{"compound": "Li–Cr pair (neutral atoms, isolated)", "system": "lowest electronic state found, head-on collision, by centre-of-mass energy", "method": "scalar-relativistic Hartree-Fock", "remark": "not checked against measurements", "distance of closest approach at 1 eV [Å]": 1.994, "distance of closest approach at 3 eV [Å]": 1.608, "distance of closest approach at 10 eV [Å]": 1.194, "distance of closest approach at 30 eV [Å]": 0.904, "distance of closest approach at 100 eV [Å]": 0.629, "distance of closest approach at 300 eV [Å]": 0.4198}
{"compound": "In–Sb pair (neutral atoms, isolated)", "system": "lowest electronic state found, head-on collision, by centre-of-mass energy", "method": "scalar-relativistic ωB97M-V", "remark": "not checked against measurements", "distance of closest approach at 1000 eV [Å]": 0.729, "distance of closest approach at 3000 eV [Å]": 0.526}
{"compound": "Ag–Lu pair (neutral atoms, isolated)", "system": "lowest electronic state found, head-on collision, by centre-of-mass energy", "method": "scalar-relativistic PBE0", "remark": "not checked against measurements", "distance of closest approach at 1 eV [Å]": 2.053, "distance of closest approach at 3 eV [Å]": 1.923, "distance of closest approach at 10 eV [Å]": 1.698, "distance of closest approach at 30 eV [Å]": 1.454, "distance of closest approach at 100 eV [Å]": 1.181, "distance of closest approach at 300 eV [Å]": 0.947}
{"compound": "S–Bi pair (neutral atoms, isolated)", "system": "lowest electronic state found, head-on collision, by centre-of-mass energy", "method": "scalar-relativistic r2SCAN", "remark": "not checked against measurements", "distance of closest approach at 300 eV [Å]": 0.864, "distance of closest approach at 1000 eV [Å]": 0.619, "distance of closest approach at 3000 eV [Å]": 0.4302}
{"compound": "Nb–Cs pair (neutral atoms, isolated)", "system": "lowest electronic state found, head-on collision, by centre-of-mass energy", "method": "scalar-relativistic LDA", "remark": "not checked against measurements", "distance of closest approach at 1000 eV [Å]": 0.709, "distance of closest approach at 3000 eV [Å]": 0.508}
{"compound": "N–La pair (neutral atoms, isolated)", "system": "lowest electronic state found, head-on collision, by centre-of-mass energy", "method": "scalar-relativistic CCSD(T)", "remark": "not checked against measurements", "distance of closest approach at 1 eV [Å]": 1.388, "distance of closest approach at 3 eV [Å]": 1.349, "distance of closest approach at 10 eV [Å]": 1.255, "distance of closest approach at 30 eV [Å]": 1.112, "distance of closest approach at 100 eV [Å]": 0.905, "distance of closest approach at 300 eV [Å]": 0.678}
{"compound": "Co–Mo pair (neutral atoms, isolated)", "system": "lowest electronic state found, head-on collision, by centre-of-mass energy", "method": "scalar-relativistic PBE0", "remark": "not checked against measurements", "distance of closest approach at 1000 eV [Å]": 0.599, "distance of closest approach at 3000 eV [Å]": 0.4199}
{"compound": "an isolated pair of neutral V and Br atoms", "system": "lowest electronic state found, head-on collision, by centre-of-mass energy", "method": "scalar-relativistic r2SCAN", "remark": "not checked against measurements; r2SCAN's free V atom has a configuration that isn't the lowest in CCSD(T)", "distance of closest approach at 1 eV [Å]": 1.748, "distance of closest approach at 3 eV [Å]": 1.679, "distance of closest approach at 10 eV [Å]": 1.525, "distance of closest approach at 30 eV [Å]": 1.308, "distance of closest approach at 100 eV [Å]": 1.035}
{"compound": "Li–Sc pair (neutral atoms, isolated)", "system": "lowest electronic state found, head-on collision, by centre-of-mass energy", "method": "scalar-relativistic ωB97M-V", "remark": "not checked against measurements", "distance of closest approach at 1000 eV [Å]": 0.2513, "distance of closest approach at 3000 eV [Å]": 0.1353}
{"compound": "Ne–Ir pair (neutral atoms, isolated)", "system": "lowest electronic state found, head-on collision, by centre-of-mass energy", "method": "scalar-relativistic PBE0", "remark": "not checked against measurements; lacks spin-orbit coupling, which matters here", "distance of closest approach at 1 eV [Å]": 2.066, "distance of closest approach at 3 eV [Å]": 1.750, "distance of closest approach at 10 eV [Å]": 1.456, "distance of closest approach at 30 eV [Å]": 1.218, "distance of closest approach at 100 eV [Å]": 0.961}
{"compound": "Ti–Ni pair (neutral atoms, isolated)", "system": "lowest electronic state found, head-on collision, by centre-of-mass energy", "method": "scalar-relativistic LDA", "remark": "not checked against measurements", "distance of closest approach at 1 eV [Å]": 1.421, "distance of closest approach at 3 eV [Å]": 1.370, "distance of closest approach at 10 eV [Å]": 1.260, "distance of closest approach at 30 eV [Å]": 1.108, "distance of closest approach at 100 eV [Å]": 0.897, "distance of closest approach at 300 eV [Å]": 0.697}
{"compound": "Tc–Bi pair (neutral atoms, isolated)", "system": "lowest electronic state found, head-on collision, by centre-of-mass energy", "method": "scalar-relativistic MP2", "remark": "not checked against measurements; lacks spin-orbit coupling, which matters here; less sure, as one determinant describes the pair poorly", "distance of closest approach at 10 eV [Å]": 1.785, "distance of closest approach at 30 eV [Å]": 1.558}
{"compound": "an isolated pair of neutral F and Ni atoms", "system": "lowest electronic state found, head-on collision, by centre-of-mass energy", "method": "scalar-relativistic MP2", "remark": "not checked against measurements", "distance of closest approach at 1000 eV [Å]": 0.3956, "distance of closest approach at 3000 eV [Å]": 0.2521}
{"compound": "K–Sb pair (neutral atoms, isolated)", "system": "lowest electronic state found, head-on collision, by centre-of-mass energy", "method": "scalar-relativistic Hartree-Fock", "remark": "not checked against measurements", "distance of closest approach at 1 eV [Å]": 2.607, "distance of closest approach at 3 eV [Å]": 2.299, "distance of closest approach at 10 eV [Å]": 1.846, "distance of closest approach at 30 eV [Å]": 1.493, "distance of closest approach at 100 eV [Å]": 1.153, "distance of closest approach at 300 eV [Å]": 0.856}
{"compound": "an isolated pair of neutral Ir and Bi atoms", "system": "lowest electronic state found, head-on collision, by centre-of-mass energy", "method": "scalar-relativistic PBE0", "remark": "not checked against measurements", "distance of closest approach at 300 eV [Å]": 1.056, "distance of closest approach at 1000 eV [Å]": 0.801, "distance of closest approach at 3000 eV [Å]": 0.601}
{"compound": "H–Hf pair (neutral atoms, isolated)", "system": "lowest electronic state found, head-on collision, by centre-of-mass energy", "method": "scalar-relativistic LDA", "remark": "not checked against measurements; lacks spin-orbit coupling, which matters here", "distance of closest approach at 1 eV [Å]": 1.213, "distance of closest approach at 3 eV [Å]": 1.132, "distance of closest approach at 10 eV [Å]": 0.964, "distance of closest approach at 30 eV [Å]": 0.760, "distance of closest approach at 100 eV [Å]": 0.539}
{"compound": "Ca–Y pair (neutral atoms, isolated)", "system": "lowest electronic state found, head-on collision, by centre-of-mass energy", "method": "scalar-relativistic PBE0", "remark": "not checked against measurements", "distance of closest approach at 1 eV [Å]": 2.402, "distance of closest approach at 3 eV [Å]": 2.055, "distance of closest approach at 10 eV [Å]": 1.698, "distance of closest approach at 30 eV [Å]": 1.398, "distance of closest approach at 100 eV [Å]": 1.078, "distance of closest approach at 300 eV [Å]": 0.816}
{"compound": "Fe–Mo pair (neutral atoms, isolated)", "system": "lowest electronic state found, head-on collision, by centre-of-mass energy", "method": "scalar-relativistic MP2", "remark": "not checked against measurements; far from CCSD(T), as second order isn't enough", "distance of closest approach at 1 eV [Å]": 1.851}
{"compound": "B–Ta pair (neutral atoms, isolated)", "system": "lowest electronic state found, head-on collision, by centre-of-mass energy", "method": "scalar-relativistic PBE0", "remark": "not checked against measurements", "distance of closest approach at 1000 eV [Å]": 0.4134, "distance of closest approach at 3000 eV [Å]": 0.2697}
{"compound": "an isolated pair of neutral Cr and Fe atoms", "system": "lowest electronic state found, head-on collision, by centre-of-mass energy", "method": "scalar-relativistic CCSD(T)", "remark": "not checked against measurements; less sure, as one determinant describes the pair poorly", "distance of closest approach at 1 eV [Å]": 1.674, "distance of closest approach at 3 eV [Å]": 1.477, "distance of closest approach at 10 eV [Å]": 1.271, "distance of closest approach at 30 eV [Å]": 1.099}
{"compound": "Pb–Bi pair (neutral atoms, isolated)", "system": "lowest electronic state found, head-on collision, by centre-of-mass energy", "method": "scalar-relativistic CCSD(T)", "remark": "not checked against measurements", "distance of closest approach at 300 eV [Å]": 1.095}
{"compound": "Si–Ru pair (neutral atoms, isolated)", "system": "lowest electronic state found, head-on collision, by centre-of-mass energy", "method": "scalar-relativistic r2SCAN", "remark": "not checked against measurements", "distance of closest approach at 1000 eV [Å]": 0.525, "distance of closest approach at 3000 eV [Å]": 0.3549}
{"compound": "O–Sb pair (neutral atoms, isolated)", "system": "lowest electronic state found, head-on collision, by centre-of-mass energy", "method": "scalar-relativistic Hartree-Fock", "remark": "not checked against measurements", "distance of closest approach at 1000 eV [Å]": 0.4712, "distance of closest approach at 3000 eV [Å]": 0.3038}
{"compound": "an isolated pair of neutral F and Co atoms", "system": "lowest electronic state found, head-on collision, by centre-of-mass energy", "method": "scalar-relativistic CCSD(T)", "remark": "not checked against measurements", "distance of closest approach at 1 eV [Å]": 1.310, "distance of closest approach at 3 eV [Å]": 1.260, "distance of closest approach at 10 eV [Å]": 1.149, "distance of closest approach at 30 eV [Å]": 0.989, "distance of closest approach at 100 eV [Å]": 0.764, "distance of closest approach at 300 eV [Å]": 0.567}